Computed values

Q: What does DFT-PBEsol give for hexagonal Pd$_{6}$Si$_{2}$Ge (space group P$\bar{6}$)?
A: The formation energy is -0.72 eV/atom.

Task: estimate the DFT-PBE result for TiP-type HfP (remark: doubtful: it includes the strain energy of another functional's geometry).
Answer: formation energy -1.31 eV/atom

Task: estimate the DFT (LDA) result for tetragonal GeSiC$_{2}$ (space group P$\bar{4}$m2) (-1.5% biaxial strain in the (001) plane).
Answer: theoretical E$_{g}$ 1.28 eV

Q: What does EAM (force field) give for hexagonal Co$_{5}$Cu$_{3}$ (space group P$\bar{6}$m2)?
A: The K$_{0}$ is 154 GPa.